Relaxed structures from a DFT study of interstitial O near the interface of amorphous HfO2 on amorphous InGa3Zn2O8

They can include metastable forms and reference structures, such as a clean host or a free molecule. Learned potentials proposed many of the starting structures, and made any amorphous part.

A periodic cell (Ga30Hf40In10O161Zn20, charge -2), relaxed in r2SCAN:
261
Lattice="11 0 0 0 11 0 0 0 25.96" pbc="T T T"
O 6.303 8.319 0
Ga 0.86 4.847 0.148
O 2.443 1.352 0.227
Ga 1.795 9.331 0.514
O 4.493 5.729 0.719
O 4.618 10.889 0.663
O 0.48 8.069 0.804
Zn 4.57 1.899 0.946
In 9.592 2.245 0.888
O 10.265 5.823 0.917
O 3.437 8.442 0.902
O 7.597 9.901 1.404
Zn 7.073 0.79 1.747
O 1.814 5.473 1.669
O 7.187 5.787 1.692
Zn 7.085 7.901 1.762
In 9.73 9.817 1.758
O 1.053 10.443 1.847
Ga 1.728 1.244 1.995
Zn 5.644 4.548 2.022
O 6.205 2.632 2.1
Ga 4.548 9.742 2.107
O 0.671 2.81 2.217
Ga 0.486 6.762 2.237
O 9.043 7.722 2.318
O 9.281 0.826 2.436
In 3.45 6.761 2.417
O 3.366 2.063 2.507
O 9.043 3.649 2.513
Ga 8.922 5.552 2.462
Zn 2.648 3.845 2.686
O 5.226 8.035 2.867
O 5.786 0.012 3.128
O 1.69 7.855 3.119
O 4.235 4.93 3.385
O 3.339 10.137 3.446
Zn 7.559 2.918 3.499
O 10.619 5.699 3.5
Ga 0.119 3.911 3.678
Ga 1.488 9.67 3.699
Zn 4.159 0.924 3.884
O 10.329 9.6 3.91
O 1.221 0.673 4.094
O 8.214 5.977 4.262
In 10.13 0.766 4.409
In 9.094 7.89 4.446
O 1.849 4.184 4.514
Ga 6.843 10.555 4.526
Ga 5.444 7.815 4.707
O 7.128 8.778 4.721
O 3.434 6.866 4.897
O 8.108 0.851 4.991
O 10.271 2.898 4.971
O 6.672 3.481 5.084
Ga 3.389 5.014 5.139
O 3.738 1.837 5.463
Ga 7.235 5.142 5.517
O 1.608 9.28 5.58
O 5.896 6.368 5.71
O 5.942 0.155 6.026
In 1.891 1.15 6.037
Ga 2.755 8.011 6.135
Zn 5.096 2.921 6.172
O 4.587 8.65 6.343
O 9.748 7.867 6.429
O 10.811 0.285 6.564
Ga 10.48 3.375 6.725
Zn 0.012 9.297 6.677
Ga 7.493 1.089 6.765
O 4.048 4.514 6.824
Ga 4.754 10.344 7.123
O 1.062 2.615 7.298
O 10.546 5.111 7.275
O 7.94 5.171 7.256
Zn 5.676 7.191 7.399
O 3.028 10.911 7.415
O 9.116 2.307 7.542
O 6.337 2.303 7.571
Ga 9.129 6.586 7.594
O 2.041 7.419 7.731
O 8.312 10.748 7.844
Ga 9.941 0.623 8.203
O 7.41 7.626 8.233
Zn 0.933 5.86 8.263
In 7.721 3.581 8.654
O 0.399 9.781 8.671
O 5.756 10.358 8.659
Ga 4.21 4.645 8.758
O 4.555 6.628 8.878
Ga 7.453 9.395 8.876
Ga 2.2 10.282 8.928
Zn 1.772 2.638 9.002
O 3.775 2.853 9.147
Zn 5.47 1.524 9.169
O 10.204 6.873 9.188
Ga 2.856 7.357 9.466
O 6.027 4.598 9.57
O 2.37 5.445 9.598
O 3.457 9.136 9.643
O 1.956 0.756 9.958
O 9.919 0.991 10.037
Ga 10.725 8.665 10.019
O 7.195 2.019 10.067
In 6.328 6.62 10.19
O 8.961 9.289 10.152
O 8.876 4.141 10.427
O 6.447 8.808 10.505
O 1.325 7.808 10.613
O 1.135 3.125 10.742
Ga 9.562 5.854 10.661
Ga 4.894 9.888 10.671
O 4.845 0.717 10.788
Ga 8.32 0.912 11.019
Zn 0.502 0.444 11.141
In 3.301 1.992 11.208
O 8.152 6.825 11.19
Ga 1.837 4.782 11.416
Zn 7.191 3.451 11.509
O 3.541 4.022 11.691
O 10.984 5.324 11.673
Ga 7.972 8.771 11.711
O 5.062 6.702 11.857
O 0.106 9.613 11.875
In 10.25 3.151 12.016
O 7.725 10.654 12.221
O 4.573 9.416 12.408
O 8.315 2.101 12.495
Ga 4.714 5.083 12.53
Ga 1.135 8.044 12.505
O 10.934 1.292 12.792
O 2.119 6.327 12.832
O 2.752 0.927 12.907
O 6.233 4.148 12.929
Zn 5.693 8.062 13.21
O 1.266 3.715 13.301
O 10.584 7.408 13.396
O 7.604 8.205 13.399
Zn 10.362 10.426 13.472
Zn 3.47 10.239 13.634
O 9.689 4.226 13.788
Hf 0.249 5.528 13.866
Hf 7.393 0.803 14.093
Hf 1.503 1.925 14.105
O 2.106 8.635 14.061
O 4.322 5.261 14.381
Zn 8.893 7.388 14.58
O 5.694 2.038 14.678
Hf 3.173 6.932 14.73
O 8.93 10.697 14.742
Hf 5.798 4.039 15.015
O 4.903 7.964 14.977
O 0.564 10.907 15.058
O 8.405 2.146 15.335
O 6.122 10.629 15.268
O 1.654 5.665 15.37
O 2.945 2.419 15.487
O 7.381 5.081 15.535
O 3.317 10.583 15.524
O 10.078 5.965 15.604
O 0.24 2.352 15.673
Hf 9.188 4.064 15.818
Hf 9.916 0.896 16.116
Hf 4.592 1.022 16.117
Hf 1.557 9.495 16.142
O 7.919 7.882 16.193
Hf 6.141 8.887 16.465
O 2.656 7.687 16.607
O 10.97 8.158 16.682
O 5.415 3.964 16.977
Hf 1.803 3.063 17.133
O 10.966 4.184 17.093
Hf 0.691 6.266 17.095
O 5.444 7.22 17.55
O 10.111 10.426 17.495
O 5.938 1.229 17.6
O 8.441 4.327 17.685
Hf 6.854 5.686 17.775
Hf 9.121 8.534 17.763
O 3.495 1.943 17.869
O 9.477 1.883 17.88
O 7.481 9.736 17.912
O 4.925 9.751 17.939
O 2.172 10.104 17.863
O 2.185 4.899 18.012
O 1.021 1.789 18.436
Hf 3.625 8.151 18.47
O 8.209 6.893 18.699
Hf 5.274 2.894 18.781
Hf 10.043 3.695 18.916
O 10.72 5.843 18.898
O 1.609 7.594 19.016
Hf 2.672 0.54 19.287
Hf 10.034 0.456 19.26
Hf 6.391 10.979 19.26
O 6.062 4.831 19.366
O 10.089 8.507 19.565
O 3.801 6.53 19.689
O 6.91 2.144 19.774
Hf 1.746 5.694 19.936
O 4.623 0.97 19.963
O 3.235 9.49 20.105
O 0.764 10.839 20.114
O 8.337 10.859 20.145
O 8.817 4.562 20.235
O 0.714 3.95 20.265
O 4.179 3.516 20.386
O 9.865 2.126 20.454
Hf 9.428 6.53 20.464
Hf 0.889 8.861 20.602
O 2.353 1.708 20.98
O 6.123 9.801 20.97
Hf 4.709 5.38 21.182
Hf 7.577 3.303 21.287
O 0.357 6.84 21.288
O 8.061 7.731 21.345
Hf 0.557 2.325 21.539
O 2.606 5.651 21.756
O 6.615 4.956 21.941
Hf 4.345 9.114 21.905
Hf 8.16 9.688 21.874
Hf 4.154 2.049 21.967
O 10.254 9.6 21.966
O 5.273 7.224 22.055
O 2.25 8.482 22.168
O 6.171 2.191 22.445
O 4.121 0.002 22.516
O 9.11 5.685 22.456
O 4.241 4.058 22.844
O 8.611 2.849 22.95
O 0.586 0.891 23.045
Hf 7.229 6.701 22.953
O 0.367 3.487 23.112
Hf 1.57 6.824 23.099
O 7.258 8.709 23.531
O 8.619 10.843 23.555
O 3.111 1.817 23.777
Hf 9.629 4.377 23.911
Hf 10.652 10.332 23.935
O 0.196 8.252 23.961
O 4.304 9.025 24.052
Hf 7.007 2.152 24.362
O 3.075 6.426 24.389
O 5.976 0.323 24.496
O 0.267 5.805 24.495
O 5.78 5.957 24.457
Hf 3.804 0.012 24.597
Hf 1.212 2.07 24.715
Hf 4.085 4.501 24.738
O 8.462 6.413 24.72
O 1.906 10.123 24.844
O 8.086 3.768 25.207
Hf 7.378 9.999 25.195
O 2.279 3.906 25.341
Hf 4.618 7.501 25.308
O 5.345 2.988 25.355
Hf 10.109 7.368 25.379
O 10.763 0.828 25.511
O 10.734 3.433 25.579
O 9.429 9.333 25.562
Zn 7.15 5.363 25.786
O 7.925 1.136 25.919

A periodic cell (Ga30Hf40In10O161Zn20, charge -1, net moment 1 μB), relaxed in r2SCAN:
261
Lattice="11 0 0 0 11 0 0 0 25.96" pbc="T T T"
O 6.275 8.325 0.024
Ga 0.896 4.826 0.14
O 2.301 1.182 0.264
Ga 1.805 9.317 0.595
O 4.676 10.912 0.649
O 4.512 5.725 0.733
O 0.466 8.079 0.823
In 9.592 2.258 0.882
O 10.294 5.819 0.905
O 3.45 8.442 0.902
Zn 4.816 1.882 0.998
O 7.636 9.852 1.435
O 1.835 5.477 1.654
O 7.213 5.784 1.689
Zn 7.197 0.754 1.828
Zn 7.1 7.876 1.773
In 9.757 9.78 1.778
O 0.983 10.42 1.881
Ga 1.685 1.204 2.142
Zn 5.69 4.557 2.077
Ga 4.571 9.743 2.085
O 6.28 2.64 2.152
O 0.673 2.796 2.215
Ga 0.498 6.746 2.237
O 9.072 7.698 2.345
O 9.289 0.82 2.441
O 3.379 2.063 2.366
In 3.472 6.75 2.434
O 9.074 3.651 2.519
Ga 8.943 5.556 2.477
Zn 2.665 3.843 2.644
O 5.226 8.045 2.882
O 5.801 0.007 3.119
O 1.708 7.853 3.102
O 3.303 10.204 3.349
O 4.248 4.909 3.385
O 10.639 5.689 3.505
Zn 7.64 2.895 3.567
Ga 0.121 3.896 3.676
Ga 1.485 9.645 3.716
Zn 4.179 0.962 3.823
O 10.339 9.597 3.946
O 1.229 0.694 4.085
O 8.223 5.97 4.272
In 10.126 0.75 4.44
O 1.863 4.15 4.478
In 9.101 7.882 4.472
Ga 6.832 10.554 4.545
Ga 5.464 7.814 4.718
O 7.138 8.782 4.731
O 3.427 6.838 4.894
O 8.094 0.871 4.982
O 10.267 2.889 4.973
O 6.687 3.482 5.098
Ga 3.388 4.983 5.137
O 3.735 1.89 5.378
Ga 7.245 5.14 5.535
O 1.641 9.279 5.577
O 5.901 6.363 5.714
O 5.926 0.171 6.025
In 1.919 1.185 6.034
Ga 2.764 7.984 6.139
Zn 5.105 2.912 6.174
O 4.59 8.645 6.333
O 9.769 7.865 6.441
O 10.836 0.289 6.553
Ga 10.478 3.375 6.731
Zn 0.038 9.292 6.679
Ga 7.496 1.093 6.775
O 4.047 4.499 6.822
Ga 4.762 10.331 7.132
O 1.074 2.631 7.292
O 10.551 5.112 7.274
O 7.949 5.17 7.268
Zn 5.688 7.181 7.407
O 3.044 10.94 7.405
O 9.12 2.298 7.541
O 6.338 2.303 7.576
Ga 9.137 6.588 7.607
O 2.036 7.418 7.73
O 8.327 10.738 7.82
Ga 9.953 0.61 8.201
O 7.423 7.626 8.226
Zn 0.934 5.852 8.275
In 7.726 3.58 8.664
O 0.403 9.792 8.664
O 5.777 10.358 8.652
Ga 4.211 4.642 8.761
O 4.556 6.627 8.874
Ga 7.465 9.392 8.872
Ga 2.208 10.296 8.917
Zn 1.771 2.644 9.006
O 3.775 2.85 9.144
Zn 5.473 1.526 9.175
O 10.214 6.873 9.197
Ga 2.86 7.36 9.463
O 6.026 4.597 9.568
O 2.375 5.444 9.599
O 3.47 9.143 9.61
O 1.956 0.76 9.955
O 9.924 0.988 10.033
Ga 10.733 8.671 10.021
O 7.197 2.019 10.072
O 8.965 9.292 10.146
In 6.33 6.615 10.195
O 8.88 4.141 10.434
O 6.448 8.802 10.499
O 1.339 7.817 10.61
O 1.136 3.126 10.745
Ga 9.567 5.855 10.668
Ga 4.895 9.88 10.668
O 4.846 0.708 10.783
Ga 8.325 0.909 11.016
Zn 0.506 0.444 11.142
In 3.307 1.988 11.207
O 8.156 6.827 11.189
Ga 1.843 4.782 11.418
Zn 7.202 3.449 11.521
O 3.545 4.018 11.688
O 10.989 5.323 11.677
Ga 7.972 8.772 11.707
O 5.064 6.695 11.857
O 0.107 9.61 11.869
In 10.259 3.147 12.017
O 7.724 10.654 12.217
O 4.558 9.398 12.398
O 8.327 2.096 12.496
Ga 4.719 5.076 12.529
Ga 1.141 8.042 12.503
O 10.945 1.289 12.798
O 2.121 6.325 12.832
O 2.766 0.925 12.909
O 6.238 4.144 12.939
Zn 5.692 8.057 13.205
O 1.273 3.714 13.307
O 10.588 7.408 13.396
O 7.601 8.209 13.397
Zn 10.364 10.42 13.468
Zn 3.471 10.232 13.632
O 9.696 4.219 13.792
Hf 0.252 5.526 13.866
Hf 7.4 0.802 14.089
Hf 1.519 1.925 14.104
O 2.108 8.629 14.065
O 4.318 5.255 14.379
Zn 8.9 7.401 14.569
O 5.704 2.035 14.682
Hf 3.176 6.927 14.728
O 8.931 10.692 14.74
Hf 5.788 4.034 15.019
O 4.906 7.959 14.976
O 0.559 10.885 15.053
O 8.42 2.145 15.333
O 6.122 10.625 15.265
O 1.657 5.662 15.371
O 2.967 2.422 15.487
O 7.372 5.08 15.546
O 3.315 10.578 15.524
O 10.077 5.967 15.603
O 0.282 2.32 15.697
Hf 9.173 4.073 15.812
Hf 9.923 0.888 16.111
Hf 4.594 1.014 16.111
Hf 1.558 9.489 16.14
O 7.925 7.88 16.187
Hf 6.147 8.882 16.452
O 2.661 7.681 16.611
O 10.973 8.15 16.689
O 5.416 3.968 16.989
Hf 1.808 3.053 17.134
O 10.963 4.178 17.085
Hf 0.687 6.256 17.087
O 10.111 10.419 17.495
O 5.939 1.227 17.598
O 5.449 7.217 17.552
O 8.441 4.32 17.692
Hf 6.851 5.678 17.78
Hf 9.122 8.527 17.756
O 3.495 1.931 17.87
O 9.483 1.874 17.878
O 4.927 9.746 17.935
O 7.484 9.732 17.906
O 2.163 10.105 17.868
O 2.183 4.89 18.019
O 1.027 1.805 18.473
Hf 3.637 8.144 18.46
O 8.216 6.888 18.698
Hf 5.272 2.887 18.779
Hf 10.044 3.689 18.906
O 10.732 5.836 18.905
O 1.618 7.592 19.027
Hf 6.386 10.969 19.243
Hf 10.02 0.445 19.257
Hf 2.672 0.535 19.284
O 6.067 4.822 19.381
O 10.094 8.504 19.568
O 3.814 6.531 19.697
O 6.912 2.141 19.767
Hf 1.752 5.687 19.933
O 4.625 0.965 19.962
O 3.236 9.485 20.101
O 0.748 10.841 20.136
O 8.325 10.849 20.148
O 8.826 4.564 20.237
O 0.713 3.95 20.287
O 9.851 2.122 20.447
O 4.183 3.507 20.396
Hf 9.433 6.532 20.461
Hf 0.898 8.85 20.583
O 2.367 1.688 20.998
O 6.115 9.772 20.953
Hf 4.719 5.372 21.181
Hf 7.584 3.301 21.267
O 0.364 6.844 21.3
O 8.046 7.715 21.348
Hf 0.561 2.303 21.502
O 2.619 5.644 21.756
Hf 4.34 9.092 21.886
Hf 8.117 9.674 21.868
Hf 4.167 2.043 21.965
O 6.621 4.947 21.95
O 10.203 9.572 21.991
O 5.27 7.211 22.083
O 2.259 8.484 22.163
O 6.187 2.181 22.445
O 9.126 5.683 22.461
O 4.159 10.987 22.501
O 8.633 2.846 22.934
O 4.242 4.036 22.858
O 0.59 0.854 23.02
Hf 7.238 6.683 22.96
O 0.387 3.438 23.115
Hf 1.6 6.822 23.09
O 8.572 10.876 23.55
O 7.257 8.693 23.551
O 3.141 1.785 23.82
Hf 9.648 4.368 23.901
Hf 10.573 10.34 23.911
O 0.299 8.304 24.02
O 4.251 9.003 24.06
Hf 7.083 2.104 24.329
O 3.081 6.365 24.403
O 6.009 0.292 24.459
O 0.296 5.795 24.475
O 5.801 5.925 24.476
Hf 3.926 0.001 24.567
Hf 1.171 2.043 24.656
O 8.487 6.395 24.727
Hf 4.111 4.444 24.756
O 1.944 10.285 25.003
O 8.132 3.728 25.213
Hf 7.382 9.968 25.229
O 5.409 2.954 25.348
Hf 4.62 7.456 25.307
O 2.316 3.8 25.413
Hf 10.145 7.354 25.366
O 10.696 0.849 25.451
O 9.413 9.307 25.535
O 10.758 3.43 25.57
Zn 7.182 5.321 25.788
O 7.908 1.102 25.951

A periodic cell (Ga30Hf40In10O161Zn20), relaxed in r2SCAN:
261
Lattice="11 0 0 0 11 0 0 0 25.96" pbc="T T T"
O 6.295 8.314 0.031
Ga 0.888 4.828 0.143
O 2.336 1.242 0.274
Ga 1.797 9.312 0.576
O 4.513 5.728 0.738
O 4.655 10.911 0.655
O 0.448 8.082 0.836
In 9.589 2.262 0.898
O 10.28 5.819 0.92
O 3.448 8.444 0.9
Zn 4.725 1.894 0.976
O 7.591 9.877 1.423
O 1.836 5.474 1.656
O 7.205 5.777 1.685
Zn 7.134 0.766 1.787
Zn 7.096 7.868 1.765
In 9.758 9.789 1.763
O 1.007 10.424 1.869
Ga 1.685 1.221 2.103
O 6.265 2.611 2.138
Zn 5.687 4.545 2.073
Ga 4.564 9.737 2.088
O 0.666 2.811 2.228
Ga 0.511 6.742 2.241
O 9.012 7.728 2.325
O 9.266 0.804 2.434
O 3.379 2.069 2.415
In 3.479 6.753 2.438
O 9.042 3.638 2.523
Ga 8.933 5.538 2.479
Zn 2.66 3.852 2.659
O 5.241 8.046 2.873
O 5.803 0.015 3.116
O 1.715 7.854 3.101
O 4.254 4.907 3.386
O 3.324 10.186 3.381
O 10.628 5.699 3.503
Zn 7.626 2.857 3.583
Ga 0.134 3.91 3.7
Ga 1.488 9.652 3.707
Zn 4.174 0.946 3.846
O 10.337 9.589 3.92
O 1.227 0.69 4.073
O 8.214 5.974 4.259
In 10.126 0.748 4.431
O 1.869 4.178 4.488
In 9.094 7.886 4.465
Ga 6.836 10.565 4.545
Ga 5.464 7.823 4.718
O 7.138 8.793 4.729
O 3.441 6.856 4.885
O 8.087 0.899 4.967
O 10.271 2.89 4.974
O 6.668 3.486 5.094
Ga 3.404 5.003 5.144
O 3.723 1.885 5.389
Ga 7.242 5.142 5.528
O 1.638 9.287 5.572
O 5.902 6.368 5.709
O 5.926 0.183 6.022
In 1.902 1.158 6.035
Ga 2.77 7.999 6.134
Zn 5.094 2.915 6.18
O 4.596 8.653 6.335
O 9.769 7.86 6.43
O 10.822 0.279 6.539
Ga 10.477 3.37 6.736
Zn 0.038 9.282 6.681
Ga 7.5 1.107 6.773
O 4.049 4.505 6.826
Ga 4.766 10.338 7.134
O 1.065 2.607 7.296
O 10.554 5.107 7.274
O 7.95 5.169 7.259
Zn 5.69 7.179 7.405
O 3.045 10.937 7.406
O 9.11 2.296 7.536
O 6.33 2.308 7.58
Ga 9.139 6.587 7.603
O 2.041 7.423 7.722
O 8.323 10.739 7.809
Ga 9.951 0.605 8.195
O 7.426 7.627 8.222
Zn 0.938 5.855 8.268
In 7.726 3.589 8.665
O 0.405 9.795 8.659
O 5.776 10.373 8.66
Ga 4.211 4.647 8.77
O 4.562 6.631 8.876
Ga 7.471 9.393 8.865
Ga 2.211 10.295 8.92
Zn 1.776 2.637 9.003
O 3.785 2.845 9.143
Zn 5.473 1.54 9.182
O 10.216 6.874 9.191
Ga 2.864 7.362 9.457
O 6.029 4.602 9.572
O 2.382 5.444 9.591
O 3.474 9.145 9.614
O 1.962 0.758 9.959
O 9.924 0.992 10.026
Ga 10.736 8.67 10.015
O 7.194 2.022 10.072
O 8.969 9.297 10.135
In 6.336 6.62 10.194
O 8.881 4.143 10.432
O 6.455 8.805 10.493
O 1.343 7.816 10.604
O 1.155 3.125 10.746
Ga 9.572 5.856 10.666
Ga 4.907 9.887 10.651
O 4.849 0.716 10.787
Ga 8.329 0.912 11.013
Zn 0.503 0.44 11.136
In 3.301 1.995 11.215
O 8.163 6.834 11.189
Ga 1.852 4.788 11.416
Zn 7.21 3.456 11.526
O 3.558 4.03 11.677
O 10.993 5.318 11.674
Ga 7.983 8.778 11.698
O 5.069 6.711 11.862
O 0.104 9.606 11.863
In 10.268 3.146 12.017
O 7.733 10.654 12.214
O 4.588 9.428 12.399
O 8.332 2.098 12.491
Ga 4.726 5.086 12.53
Ga 1.142 8.042 12.499
O 10.954 1.288 12.794
O 2.124 6.325 12.827
O 2.779 0.924 12.916
O 6.246 4.156 12.942
Zn 5.701 8.066 13.198
O 1.281 3.712 13.306
O 10.592 7.406 13.396
O 7.608 8.212 13.39
Zn 10.37 10.421 13.467
Zn 3.472 10.23 13.634
O 9.703 4.214 13.794
Hf 0.257 5.522 13.865
Hf 7.405 0.804 14.09
Hf 1.524 1.923 14.105
O 2.119 8.633 14.054
O 4.32 5.257 14.379
Zn 8.917 7.413 14.572
O 5.71 2.038 14.681
Hf 3.179 6.928 14.725
O 8.934 10.69 14.739
Hf 5.788 4.035 15.021
O 4.914 7.964 14.966
O 0.562 10.88 15.051
O 8.427 2.144 15.332
O 6.127 10.626 15.266
O 1.661 5.664 15.369
O 2.974 2.423 15.488
O 3.32 10.576 15.527
O 7.371 5.08 15.554
O 10.081 5.965 15.603
O 0.293 2.31 15.702
Hf 9.172 4.075 15.812
Hf 9.927 0.885 16.112
Hf 4.596 1.016 16.108
Hf 1.562 9.488 16.142
O 7.933 7.887 16.183
Hf 6.154 8.883 16.452
O 2.668 7.683 16.607
O 10.978 8.147 16.691
O 5.418 3.966 16.993
Hf 1.811 3.047 17.134
O 10.965 4.174 17.083
Hf 0.69 6.252 17.084
O 5.452 7.212 17.544
O 10.116 10.417 17.499
O 5.937 1.222 17.602
O 8.445 4.319 17.698
Hf 6.854 5.672 17.781
Hf 9.128 8.527 17.758
O 3.494 1.927 17.872
O 9.486 1.872 17.88
O 4.934 9.738 17.945
O 7.488 9.731 17.908
O 2.166 10.1 17.873
O 2.185 4.885 18.019
O 1.026 1.803 18.48
Hf 3.643 8.138 18.455
O 8.218 6.888 18.7
Hf 5.271 2.882 18.779
Hf 10.049 3.685 18.906
O 10.737 5.831 18.906
O 1.626 7.581 19.024
Hf 6.385 10.963 19.242
Hf 10.025 0.446 19.259
Hf 2.667 0.534 19.285
O 6.069 4.816 19.387
O 10.102 8.499 19.573
O 3.821 6.525 19.694
O 6.908 2.132 19.775
Hf 1.756 5.675 19.93
O 4.62 0.959 19.97
O 3.231 9.473 20.108
O 0.748 10.833 20.14
O 8.329 10.844 20.15
O 8.828 4.562 20.241
O 0.713 3.946 20.295
O 4.175 3.503 20.393
O 9.848 2.121 20.456
Hf 9.441 6.531 20.456
Hf 0.916 8.843 20.574
O 2.359 1.681 21.007
O 6.117 9.771 20.958
Hf 4.726 5.364 21.172
Hf 7.593 3.293 21.265
O 0.37 6.842 21.3
O 8.058 7.716 21.356
Hf 0.557 2.304 21.517
O 2.627 5.645 21.757
Hf 4.345 9.087 21.886
Hf 8.123 9.676 21.864
Hf 4.161 2.034 21.96
O 6.626 4.939 21.954
O 10.211 9.577 22.003
O 5.275 7.206 22.08
O 2.259 8.481 22.177
O 6.184 2.179 22.453
O 9.13 5.678 22.463
O 4.156 10.98 22.513
O 8.627 2.839 22.943
O 4.243 4.03 22.853
O 0.582 0.863 23.044
Hf 7.235 6.676 22.953
O 0.385 3.446 23.125
Hf 1.592 6.817 23.086
O 7.24 8.693 23.547
O 8.57 10.866 23.558
O 3.13 1.781 23.813
Hf 9.649 4.358 23.902
Hf 10.594 10.33 23.918
O 0.274 8.288 24.016
O 4.267 9.001 24.068
Hf 7.062 2.114 24.33
O 3.081 6.376 24.407
O 5.987 0.302 24.479
O 0.289 5.797 24.491
O 5.795 5.925 24.476
Hf 3.883 10.995 24.575
Hf 1.186 2.044 24.688
Hf 4.107 4.456 24.745
O 8.475 6.392 24.727
O 1.913 10.211 24.944
O 8.125 3.72 25.222
Hf 7.377 9.969 25.196
Hf 4.616 7.454 25.309
O 5.391 2.96 25.357
O 2.31 3.827 25.395
Hf 10.127 7.346 25.376
O 10.707 0.835 25.492
O 10.753 3.426 25.581
O 9.403 9.307 25.551
Zn 7.173 5.314 25.784
O 7.91 1.093 25.952
